Simulation summary

r2SCAN+U gives Mg2NiWO6 [R3] a sizes of spin moments (with spin-orbit coupling, Ni) of 1.69 μB. r2SCAN+rVV10 gives BiSc5Te4 [Immm, no. 71] an electrons per atom (filled shells, Te 5s) of 1.7, a band centre from the Fermi level (filled shells, Te 5s) of -12.94 eV, an electrons per atom (filled shells, Te 5p) of 4.7 and a band centre from the Fermi level (filled shells, Te 5p) of -4.64 eV. r2SCAN predicts that NdMgPt [P-62m, no. 189] has a nearest neighbours (Mg–Pt) of 2.74 Å and a nearest neighbours (Nd–Pt) of 3.07 Å. r2SCAN gives LaMgZnGe2 [I-4m2, no. 119] an interband ε2 (0.5 eV) of 29, an interband ε2 (0.75 eV) of 23, an interband ε2 (1 eV) of 22, an interband ε2 (1.25 eV) of 19, an interband ε2 (1.5 eV) of 17 and an interband ε2 (2 eV) of 24. r2SCAN gives CaLaNi2Al4 [Amm2, no. 38] an elastic constant (C44) of 28.6 GPa, an elastic constant (C55) of 40.8 GPa and an elastic constant (C66) of 78.3 GPa. r2SCAN+rVV10 predicts that C24H20FeN10O2 [P-1, no. 2] has an electrons per atom (filled shells, N 2p) of 3.4, a band centre from the valence band top (filled shells, N 2p) of -5.24 eV, an electrons per atom (filled shells, H 1s) of 0.6 and a band centre from the valence band top (filled shells, H 1s) of -7.70 eV. r2SCAN predicts that YNiCuSi2 [I-4m2, no. 119] has a shear modulus of 77.5 GPa, a Young's modulus of 196 GPa, a Poisson ratio of 0.26, a density of 5.86 g/cm³, a hydrostatic bulk modulus of 137 GPa and a universal anisotropy index of 0.20. r2SCAN gives MgAgZnAl [F-43m, no. 216] an absorption of a small sphere in water (400 to 700 nm) of 6.5 μm²/μm³ and an absorption of a small sphere in water (700 to 1350 nm) of 2.2 μm²/μm³. r2SCAN gives SrPd4CuSn2 [R-3m] (remark: metallic, and in good metals electrons carry most of the heat) a bulk over shear modulus of 3.18, a longitudinal sound speed of 3.66 km/s, a transverse sound speed of 1.72 km/s, a mean sound speed of 1.94 km/s, a Debye temperature of 215 K and a minimum lattice thermal conductivity of 0.55 W/(m K). r2SCAN gives Y3Cu2Ga7 [Cmmm] a volume of 18.6 Å³ per atom. r2SCAN+rVV10 shifted to the HSE06 gap gives C19H13BF2N2O2 [Cc, no. 9] a refractive index at 589 nm (at 23° from c) of 1.76, a refractive index at 589 nm (at 13° from a) of 2.60 and a refractive index at 589 nm (along b) of 2.71. r2SCAN+rVV10 shifted to the HSE06 gap gives CuPuH2Cl8 [P-1, no. 2] a refractive index at long wavelengths of 1.84, an electronic permittivity of 3.40, a refractive index at 589 nm of 1.91, a birefringence at long wavelengths of 0.156, a birefringence at 589 nm of 0.175 and a Abbe number of 13. r2SCAN with spin–orbit coupling predicts that orthorhombic Zr2WO4(PO4)2 has a r2SCAN gap with the coupling of 4.17 eV. r2SCAN+rVV10 predicts that Na3Bi2PuTe6 [C2/m, no. 12] has a net moment of 0.42 μB per atom. r2SCAN predicts that Sc2Mg2PdPt2Zn [P-4m2, no. 115] has a states at the Fermi level of 0.49 per eV per atom. r2SCAN gives PdGa8 [I4/mmm, no. 139] a permittivity at 633 nm (ε1) of -41 and a permittivity at 633 nm (ε2) of 21. r2SCAN+rVV10 predicts that the 119Sn nuclear gamma resonance (NGR) spectrum of Ac2SnAt2 [R-3m, no. 166] has an isomer shift against CaSnO3 or SnO2 (Sn) of 1.88 mm/s, a quadrupole splitting (Sn) of -0.06 mm/s, a field gradient Vzz (Sn) of 0.75 ×10²¹ V/m² and a field gradient's asymmetry (Sn) of 0.00. r2SCAN predicts that AuGeP2 [I-42d, no. 122] has a field gradient Vzz (Ge) of -0.34 ×10²¹ V/m², a field gradient's asymmetry (Ge) of 0.00, a quadrupole coupling size (Ge) of 1.59 MHz, a highest NQR line (Ge) of 0.265 MHz, a field gradient Vzz (P) of 3.42 ×10²¹ V/m² and a field gradient's asymmetry (P) of 0.94. r2SCAN+rVV10 gives BaCaTe2 [C2/m] an elastic constant (C46) of -8.4 GPa. HSE06 gives MgZn2Br6 [C2/c, no. 15] a theoretical least direct gap of 4.28 eV, a theoretical band gap with spin-orbit coupling of 4.15 eV and a theoretical least direct gap with spin-orbit coupling of 4.15 eV. r2SCAN predicts that Ca2Pd2Sn [Immm, no. 71] has a states at Fermi level with spin-orbit coupling of 0.46 per eV per atom. r2SCAN predicts that Sc5MgAu4 [P4/mmm, no. 123] has an energy of formation of -0.69 eV per atom. r2SCAN predicts that YScCSe [P63mc, no. 186] has a shear modulus of 75.4 GPa, a Young's modulus of 185 GPa, a Poisson ratio of 0.23, a density of 5.09 g/cm³, a hydrostatic bulk modulus of 112 GPa and a universal anisotropy index of 0.05. HSE06 predicts that CuSb2F12 [P-1] has a theoretical least direct gap of 4.72 eV and a theoretical band gap with spin-orbit coupling of 4.71 eV.